First-principles data

Formula & Symmetry & Case & Theory & Median ħω of optical transitions [eV] \\
\hline
SrMgPF & P4/nmm, No. 129 & - & HSE06 & 5.661 \\
CaBiSbO$_4$ & C2/m, No. 12 & 2/2 superlattice & PBEsol & 6.023 \\
HfTiGe$_2$O$_8$ & P2/c, No. 13 & 2/2 superlattice & HSE06 & 9.665 \\
ordered Sc$_{0.5}$Ga$_{0.5}$N & Pmc2$_1$, No. 26 & - & PBEsol & 5.928 \\
KScO$_2$ & P6$_3$/mmc, No. 194 & - & MGGAC & 9.323 \\
BaZnO$_2$ & R-3m, No. 166 & - & HSE06+BSE & 6.937 \\
SrPbH2O2ClBr & P3m1 & 1 + 1 superlattice & HSE06+BSE & 6.621 \\
Sr2SiGeO6 & Pmma & 2 + 2 superlattice & HSE06 & 12.59 \\
K$_6$OSe$_2$ & P-3m1, No. 164 & - & mTASK & 9.868 \\
NaNbO$_3$ & P4mm, No. 99 & - & PBEsol & 5.400 \\
SbNbO$_4$ & Cmc2$_1$, No. 36 & - & M06 & 8.289 \\
ordered Sc$_{0.5}$In$_{0.5}$N & Cmmm, No. 65 & 1/1 superlattice & SCAN & 6.014 \\
GeS$_2$ & P4$_2$/nmc, No. 137 & - & r2SCAN+D3(BJ) & 6.327 \\
CuBSeS & P-4, No. 81 & 2/2 superlattice & B3LYP & 7.090 \\
KInO$_2$ & P6$_3$/mmc, No. 194 & - & HSE06+BSE & 7.653 \\
TiO2-II & Pbcn & - & r2SCANh & 6.607 \\